Calculated properties

MgZnNBr (space group No. 33); r2SCAN meta-GGA; calculated Eg (direct) 2.92 eV
Pb2HfTiO6 (space group No. 160); HSE06 hybrid DFT; calculated Eg (direct) 3.95 eV; calculated band gap including spin-orbit coupling 3.68 eV; crystal density 9.19 g/cc; energy above the convex hull of competing phases 39 meV atom⁻¹
CuRuO2 (space group No. 11); r2SCAN+U; calculated Eg (direct) 0.78 eV
BaMg(TeO3)2 (space group Pnma); r2SCAN meta-GGA; calculated Eg (direct) 2.75 eV
ZrCl2 (space group P63/mmc); HSE06 hybrid DFT; calculated Eg (direct) 2.00 eV
Ag3TaSe4 (space group P-43m); HSE06 hybrid DFT; calculated Eg (direct) 2.92 eV
Mn6Sc2S9 (space group No. 162); HSE06 hybrid DFT; calculated Eg (direct) 2.44 eV
SrTeO3 (space group No. 14); HSE06 hybrid DFT; calculated Eg (direct) 5.22 eV; crystal density 5.02 g/cc; energy above the convex hull of competing phases -16 meV atom⁻¹; vs measured: SrTeO3 (phase not stated): density = 4.82 g/cm³